Relaxed structures from a DFT study of a C dangling bond (backed by three C, a C on a Si site of the top layer) near the interface of SiO2 on the polar faces of 4H-SiC (model 4)

They can include metastable forms and reference structures, such as a clean host or a free molecule. Learned potentials proposed many of the starting structures, and made any amorphous part.

A reaction's end (C92H8O62Si118, charge -1, net moment 1 μB), relaxed in HSE06:
280
Lattice="11.0972 0 0 -0.4268 11.089 0 -0.2095 -0.4619 25.8273" pbc="T T T"
C 10.218 9.209 0.561
C 1.646 0.39 0.726
C 9.739 1.121 0.728
C 6.712 1.917 0.697
C 0.763 3.328 0.723
C 8.886 4.121 0.658
C 7.177 9.96 0.677
C 3.771 2.572 0.841
C 5.924 4.713 0.816
C 2.947 5.532 0.789
C -0.039 6.28 0.772
C 8.048 7.029 0.803
C 5.072 7.734 0.837
C 2.187 8.561 0.771
C 4.183 10.663 0.757
Si 6.319 0.149 1.267
Si 8.452 2.371 1.309
Si 1.684 6.789 1.321
Si 9.772 7.518 1.324
Si 0.807 9.742 1.324
Si 8.921 10.455 1.264
Si 3.351 0.839 1.391
Si 0.351 1.606 1.358
Si 2.48 3.816 1.369
Si 10.596 4.569 1.355
Si 7.628 5.303 1.389
Si 4.647 6.003 1.375
Si 6.773 8.238 1.394
Si 5.447 3.056 1.53
Si 3.844 8.968 1.53
C 6.354 0.127 3.198
C 0.366 1.597 3.241
C 8.474 2.349 3.215
C 10.605 4.557 3.243
C 1.665 6.79 3.227
C 9.768 7.523 3.225
C 0.798 9.723 3.221
C 8.915 10.459 3.183
C 3.357 0.845 3.273
C 2.492 3.812 3.262
C 7.627 5.293 3.272
C 4.659 6.015 3.27
C 6.779 8.256 3.272
C 5.48 3.059 3.358
C 3.812 8.984 3.357
Si 9.753 1.102 3.846
Si 1.644 0.36 3.873
Si 6.785 1.832 3.891
Si 3.761 2.573 3.918
Si 0.785 3.324 3.878
Si 8.906 4.06 3.882
Si 5.928 4.797 3.92
Si 2.935 5.541 3.873
Si -0.05 6.291 3.857
Si 8.065 7.024 3.881
Si 5.088 7.74 3.922
Si 2.078 8.497 3.893
Si 10.187 9.238 3.857
Si 7.207 9.985 3.854
Si 4.233 10.725 3.901
C 9.754 1.102 5.739
C -0.055 6.283 5.743
C 10.186 9.242 5.742
C 7.206 9.984 5.745
C 1.647 0.363 5.753
C 6.786 1.838 5.771
C 3.776 2.577 5.782
C 0.787 3.319 5.755
C 8.907 4.054 5.762
C 5.928 4.798 5.786
C 2.932 5.542 5.752
C 8.058 7.02 5.762
C 5.077 7.751 5.787
C 2.074 8.5 5.766
C 4.228 10.723 5.773
Si 8.059 0.609 6.406
Si 5.076 1.352 6.407
Si 2.066 2.091 6.397
Si 10.182 2.823 6.4
Si 7.206 3.565 6.416
Si 4.212 4.308 6.395
Si 1.223 5.046 6.38
Si 9.335 5.782 6.388
Si 6.351 6.522 6.413
Si 3.359 7.264 6.399
Si 0.366 8.008 6.391
Si 8.481 8.749 6.389
Si 5.505 9.484 6.405
Si 2.511 10.227 6.393
Si 10.609 10.965 6.386
C -0.06 -0.117 8.272
C 8.056 0.612 8.296
C 5.081 1.349 8.283
C 2.071 2.098 8.274
C 10.18 2.821 8.295
C 7.205 3.569 8.308
C 4.214 4.302 8.267
C 1.223 5.043 8.257
C 9.327 5.78 8.269
C 6.337 6.521 8.287
C 3.359 7.261 8.278
C 0.366 8.009 8.274
C 8.479 8.748 8.277
C 5.505 9.483 8.293
C 2.514 10.229 8.273
Si 1.655 0.373 8.895
Si 9.755 1.096 8.941
Si 6.78 1.845 8.937
Si 3.791 2.576 8.883
Si 0.79 3.331 8.914
Si 8.915 4.063 8.939
Si 5.908 4.798 8.923
Si 2.934 5.526 8.893
Si -0.059 6.269 8.881
Si 8.041 7.015 8.892
Si 5.062 7.759 8.922
Si 2.083 8.501 8.901
Si 10.187 9.252 8.904
Si 7.211 9.979 8.934
Si 4.223 10.715 8.918
C 3.797 2.559 10.736
C -0.059 6.266 10.736
C 1.659 0.379 10.759
C 9.748 1.092 10.841
C 6.783 1.85 10.826
C 0.785 3.333 10.799
C 8.918 4.07 10.836
C 5.89 4.799 10.806
C 2.93 5.503 10.757
C 8.031 7.014 10.751
C 5.059 7.762 10.8
C 2.092 8.493 10.763
C 10.196 9.257 10.777
C 7.215 9.985 10.826
C 4.229 10.713 10.795
Si 9.759 7.51 11.317
Si 3.373 0.855 11.399
Si 0.37 1.602 11.412
Si 5.466 3.062 11.431
Si 2.522 3.763 11.388
Si 7.598 5.292 11.419
Si 4.59 6.046 11.436
Si 1.657 6.746 11.356
Si 6.774 8.258 11.424
Si 0.83 9.738 11.399
Si 6.357 0.125 11.465
Si 8.485 2.35 11.487
Si 10.629 4.588 11.496
Si 3.781 8.995 11.463
Si 8.921 10.444 11.519
C 1.623 6.731 13.148
C 9.734 7.512 13.121
C 0.876 9.807 13.244
C 3.431 0.993 13.331
C 0.355 1.616 13.266
C 2.669 3.464 13.278
C 7.536 5.275 13.296
C 4.573 6.109 13.306
C 6.808 8.276 13.307
C 3.793 9.033 13.348
C 6.371 0.144 13.363
C 8.465 2.367 13.407
C 5.267 2.994 13.364
C 10.659 4.614 13.484
C 8.935 10.422 13.523
C 3.787 2.466 13.566
H 3.059 4.417 13.589
Si 8.093 7.022 13.808
Si 1.679 0.417 13.863
Si 5.741 4.796 13.898
Si -0.015 6.505 13.922
Si 5.119 7.781 13.929
Si 10.36 9.095 13.936
Si 4.215 10.737 13.925
Si 9.788 1.108 13.986
Si 6.728 1.875 13.997
Si 0.875 3.282 13.966
Si 8.864 4.124 14.005
Si 7.161 9.963 14.043
Si 1.964 8.403 14.066
Si 2.968 6.362 14.35
C 0.29 7.996 15.157
O 8.419 6.975 15.421
O 1.518 0.475 15.514
O 5.643 4.915 15.528
O 2.743 5.218 15.539
O 5.486 7.547 15.543
O 10.054 1.184 15.622
O 6.918 1.939 15.632
O 0.835 3.029 15.61
O 8.616 4.356 15.634
O 4.256 10.63 15.574
O 6.788 9.907 15.678
Si 0.462 1.538 16.155
H 0.313 8.076 16.235
Si 8.451 5.748 16.474
Si 5.622 6.231 16.486
Si 5.45 10.212 16.582
Si 2.88 5.477 17.131
Si 6.7 1.854 17.221
O 7.043 6.015 17.295
O 9.767 5.747 17.407
O 4.283 6.285 17.409
O 6.205 0.369 17.553
O 5.522 2.889 17.586
O 1.44 6.118 17.554
O 0.555 1.451 17.749
O 4.88 9.2 17.747
O 3.187 4.146 17.998
O 7.987 2.008 18.218
Si -0.037 6.216 18.224
O -0.377 7.762 18.594
Si 4.48 3.444 18.673
O 10.505 10.386 19.148
Si 0.242 0.878 19.212
Si 4.577 9.615 19.291
O 3.925 -0.28 19.473
O 3.793 2.273 19.503
O 0.04 5.247 19.546
Si -0.025 8.952 19.62
O 5.409 4.318 19.697
O 10.109 1.765 19.803
Si 8.491 1.955 19.768
O 1.576 8.99 19.753
O 5.945 9.989 20.014
O 1.594 0.956 20.108
Si 3.212 0.969 20.193
O 2.259 6.453 20.242
O 4.024 8.354 20.16
O 7.928 3.362 20.392
Si 2.531 8.01 20.608
O 7.95 0.749 20.727
Si 1.076 5.455 20.747
Si 6.456 3.885 20.861
O 8.24 9.267 20.95
O 10.572 8.514 21.101
Si 7.053 10.338 21.087
O 1.78 4.151 21.409
O 5.817 2.603 21.604
O 8.586 6.757 21.748
O 3.65 1.088 21.764
Si 9.156 8.27 21.81
O 6.569 5.136 21.878
O 0.386 6.187 22.017
O 2.155 8.203 22.191
Si 4.575 2.174 22.516
O 6.542 10.066 22.608
Si 7.497 6.108 22.759
O 3.786 3.528 22.924
Si 2.432 4.367 22.893
Si 1.383 7.025 23.009
O 2.591 5.945 23.298
O 6.635 7.377 23.38
O 9.194 8.574 23.415
Si 6.242 8.944 23.742
O 5.199 1.572 23.893
O 8.236 5.179 23.906
O 4.638 9.031 23.97
O 0.975 1.422 24.131
O 7.657 2.555 24.07
O 10.124 3.267 24.11
O 1.489 3.901 24.092
O -0.011 10.058 24.091
O 2.97 -0.345 24.166
O 0.338 7.471 24.163
Si 10.383 8.679 24.522
Si 8.654 3.737 24.596
Si 1.473 0.003 24.702
Si 0.472 2.843 24.707
Si 6.271 2.287 24.876
Si 3.465 9.624 24.898
O 7.03 9.453 25.064
O 5.749 3.842 25.242
O 2.451 8.334 25.228
H 9.539 0.673 25.457
H 2.768 5.079 25.527
H -0.25 5.806 25.506
H 7.8 6.561 25.541
H 3.63 2.12 25.577
H 4.802 7.282 25.573
